Simulation summary

C15 ScAl$_{2}$ (Fd-3m, No. 227), under biaxial strain of +3% in the (001) plane | PET-OMat-S (machine-learned potential) | strain energy per atom 19.51 meV atom⁻¹ | average in-plane stress (tensile positive) 5.381 GPa
ordered Ta$_{0.5}$Nb$_{0.5}$C (P-6m2, No. 187), +1% strain applied along the [11-20] axis | PET-OMat-S (machine-learned potential) | strain energy per atom 0.125 meV atom⁻¹ | σ (uniaxial, tension positive) 0.389 GPa
R8 Si, under biaxial strain of -1% in the (0001) plane | SevenNet-0 (machine-learned potential) | strain energy per atom 0.607 meV atom⁻¹ | average in-plane stress (tensile positive) -0.550 GPa
HfSn$_{3}$O$_{8}$ (P2/m, No. 10), under biaxial strain of -1.2% in the (001) plane | PET-MAD-S 1.6 (machine-learned potential) | strain energy per atom 2.988 meV atom⁻¹ | average in-plane stress (tensile positive) -3.298 GPa
ordered Ba$_{0.5}$Sr$_{0.5}$TiO$_{3}$ (P4/mmm, No. 123), under biaxial strain of -1% in the (110) plane | rigid-ion Morse (force field) | strain energy per atom 2.791 meV atom⁻¹ | average in-plane stress (tensile positive) -3.635 GPa
Sr$_{2}$HfSnO$_{6}$ (I4/m, No. 87), -1% strain applied along the [110] axis | SevenNet-0+D3(BJ) (machine-learned potential) | strain energy per atom 0.947 meV atom⁻¹ | σ (uniaxial, tension positive) -2.247 GPa
SnSi$_{6}$Ge$_{7}$ (R3, No. 146), under biaxial strain of +1.6% in the (0001) plane | PET-OMat-S (machine-learned potential) | strain energy per atom 5.640 meV atom⁻¹ | average in-plane stress (tensile positive) 2.409 GPa
MnZn (Pm-3m, No. 221), under biaxial strain of +2% in the (110) plane | r²SCAN (remark: doubtful) | strain energy per atom 7.931 meV atom⁻¹ | average in-plane stress (tensile positive) 4.050 GPa
Hg3ZnTe4 (P-4m2), +2.4% biaxial strain in the (001) plane | r²SCAN | strain energy per atom 4.512 meV atom⁻¹ | average in-plane stress (tensile positive) 0.960 GPa
Cs$_{2}$LiVS$_{4}$ (Fddd, No. 70), +1.2% strain applied along the [010] axis | MACE-MPA-0 (machine-learned potential) | strain energy per atom 0.268 meV atom⁻¹ | σ (uniaxial, tension positive) 0.217 GPa
ordered MoSSe$_{0.75}$Te$_{0.25}$ (P3m1, No. 156), under biaxial strain of +0.75% in the (0001) plane | PBE+D3(BJ) | strain energy per atom 1.405 meV atom⁻¹ | average in-plane stress (tensile positive) 1.770 GPa
10H-ZnS (P63mc), +1.6% biaxial strain in the (10-10) plane | GGA-PBEsol | strain energy per atom 3.792 meV atom⁻¹ | average in-plane stress (tensile positive) 2.115 GPa
K$_{2}$PtBr$_{4}$ (P4/mmm, No. 123), under biaxial strain of +2.4% in the (001) plane | r²SCAN | strain energy per atom 3.259 meV atom⁻¹ | average in-plane stress (tensile positive) 0.648 GPa
Al8P7As (R3m), -0.75% biaxial strain in the (0001) plane | PET-OMAD-S (machine-learned potential) | strain energy per atom 1.254 meV atom⁻¹ | average in-plane stress (tensile positive) -1.313 GPa
BiSbSeTe2 (Cm), -1% biaxial strain in the (001) plane | PBE+D3(BJ) | strain energy per atom 1.132 meV atom⁻¹ | average in-plane stress (tensile positive) -0.590 GPa
CoRuNi2Ge4 (Pm), +1.2% uniaxial strain along [010] | SevenNet-0 (machine-learned potential) (remark: doubtful: it relaxed to a cell whose proportions differ from the given one's by over 8%) | strain energy per atom 0.093 meV atom⁻¹ | σ (uniaxial, tension positive) 0.177 GPa
HfPtS$_{2}$Te$_{2}$, ultrathin sheet, +3% in-plane uniaxial strain perpendicular to the shortest lattice vector | optB86b-vdW | strain energy per atom 3.198 meV atom⁻¹ | in-plane uniaxial stress (+ tensile, − compressive) 0.965 N/m
CuTlSe$_{2}$ (I-42d, No. 122), under biaxial strain of -0.75% in the (110) plane | PBE+D3(BJ) | strain energy per atom 0.757 meV atom⁻¹ | average in-plane stress (tensile positive) -0.646 GPa
ordered Mn$_{3}$Si$_{0.5}$Sn$_{0.5}$C (P4/mmm, No. 123), under biaxial strain of +1.2% in the (001) plane | PET-OMat-S (machine-learned potential) | strain energy per atom 3.352 meV atom⁻¹ | average in-plane stress (tensile positive) 3.724 GPa
NiSi2 (Fm-3m), +3% biaxial strain in the (110) plane | GFN1-xTB (tight binding) | strain energy per atom 6.865 meV atom⁻¹ | average in-plane stress (tensile positive) 2.368 GPa
Mn2K2RbF7 (I4/mmm, No. 139), +1.5% biaxial strain parallel to (001) | MACE-MPA-0 (machine-learned potential) (remark: not the ground state) | strain energy per atom 1.981 meV atom⁻¹ | average in-plane stress (tensile positive) 1.203 GPa
Fe$_{3}$Mn$_{6}$GeSi$_{2}$ (P-3m1, No. 164), (0001) in-plane biaxial strain of -2.25%, no out-of-plane cell relaxation | GGA-PBEsol (remark: doubtful) | strain energy per atom 23.31 meV atom⁻¹
ordered BiOCl$_{0.75}$Br$_{0.25}$ (Amm2, No. 38), under biaxial strain of +1.5% in the (001) plane | SevenNet-0+D3(BJ) (machine-learned potential) | strain energy per atom 3.243 meV atom⁻¹ | average in-plane stress (tensile positive) 1.798 GPa
alpha-Cs3Sb2Cl9 (P321), -2.25% biaxial strain in the (11-20) plane, other dimensions held | SevenNet-0+D3(BJ) (machine-learned potential) (remark: doubtful) | strain energy per atom 2.961 meV atom⁻¹ | average in-plane stress (tensile positive) -0.682 GPa
CdPTe$_{3}$ (C2/m, No. 12), -2.25% [100] uniaxial strain, lateral dimensions fixed | PET-OMAD-S+D3(BJ) (machine-learned potential) | strain energy per atom 2.947 meV atom⁻¹ | σ (uniaxial, tension positive) -1.530 GPa
Ru$_{2}$PS$_{2}$Br (P2$_{1}$, No. 4), under biaxial strain of +0.75% in the (001) plane | PET-MAD-S 1.6 (machine-learned potential) | strain energy per atom 2.116 meV atom⁻¹ | average in-plane stress (tensile positive) 2.612 GPa
HfMoN$_{2}$ (P-3m1, No. 164), under biaxial strain of -1% in the (0001) plane | PET-OMat-S (machine-learned potential) | strain energy per atom 2.413 meV atom⁻¹ | average in-plane stress (tensile positive) -3.422 GPa
SnSiO4 (Pmn21), +1.2% biaxial strain in the (001) plane | rigid-ion Morse (force field) | strain energy per atom 3.548 meV atom⁻¹ | average in-plane stress (tensile positive) 4.605 GPa
PbSiGe$_{2}$ (P3m1, No. 156), under biaxial strain of +3% in the (0001) plane | GGA-PBEsol (remark: doubtful) | strain energy per atom 15.51 meV atom⁻¹
cubic CsPbBr3 (Pm-3m), -2.4% uniaxial strain along [111] | SevenNet-l3i5 (machine-learned potential) | strain energy per atom 0.858 meV atom⁻¹ | σ (uniaxial, tension positive) -0.258 GPa
ordered Hf$_{0.5}$Ti$_{0.5}$Si$_{0.75}$Ge$_{0.25}$ (Pm, No. 6), under +3.6% shear between [001] and [010] | PET-MAD-S 1.6 (machine-learned potential) | strain energy per atom 8.121 meV atom⁻¹ | shear component of the stress tensor 4.523 GPa
C, ultrathin sheet, under an in-plane biaxial strain of -2.4% | LDA | strain energy per atom 42.28 meV atom⁻¹ | average in-plane stress σ$_{2D}$ (+ tensile, − compressive) -11.17 N/m